Computed values

At the PBEsol level, Au$_4$Ag$_2$Cd$_3$ (C2/m, no. 12) (remark: without LO-TO splitting) shows a highest zone-center phonon frequency of 162 cm⁻¹.

According to SevenNet-0 (machine-learned potential), YSn$_2$ (P6/mmm, no. 191) (remark: doubtful: it relaxed to a cell whose proportions differ from the given one's by over 8%; without LO-TO splitting) has a highest zone-center phonon frequency of 82 cm⁻¹.

According to PET-OMat-S (machine-learned potential), Ti$_6$RuTeSe (P$\bar{6}$, no. 174) (remark: without LO-TO splitting) has a highest zone-center phonon frequency of 298 cm⁻¹.

At the SevenNet-l3i5 (machine-learned potential) level, MnFeCoPt (I-4m2) (remark: not the ground state; doubtful: it relaxed to a cell whose proportions differ from the given one's by over 8%; without LO-TO splitting) shows a highest zone-center phonon frequency of 241 cm⁻¹.

According to r2SCAN, Fe$_2$Mn (P$\bar{3}$m1, no. 164) (remark: doubtful; without LO-TO splitting) has a highest zone-center phonon frequency of 235 cm⁻¹.

According to r2SCAN+D3(BJ), AgIrS$_2$ (P$\bar{3}$m1, no. 164) (remark: without LO-TO splitting) has a highest zone-center phonon frequency of 338 cm⁻¹.

At the MACE-MPA-0 (machine-learned potential) level, V$_6$RuPd (Pm$\bar{3}$, no. 200) (remark: without LO-TO splitting) shows a highest zone-center phonon frequency of 214 cm⁻¹.

According to HSE06, Sc$_3$Rh$_2$Pt (P4/mmm, no. 123) (remark: without LO-TO splitting) has a highest zone-center phonon frequency of 295 cm⁻¹.

At the PBEsol level, YFeB (P4/nmm) (remark: without LO-TO splitting) shows a highest zone-center phonon frequency of 590 cm⁻¹.

At the EAM (force field) level, TaCu$_3$ (P6$_3$/mmc, no. 194) (remark: without LO-TO splitting) shows a highest zone-center phonon frequency of 268 cm⁻¹.

According to MACE-MPA-0 (machine-learned potential), Zn5Cu (P4/mmm) (remark: without LO-TO splitting) has a highest zone-center phonon frequency of 164 cm⁻¹.

According to EAM (force field), Fe5Pt6Ni (Cmmm) (remark: without LO-TO splitting) has a highest zone-center phonon frequency of 235 cm⁻¹.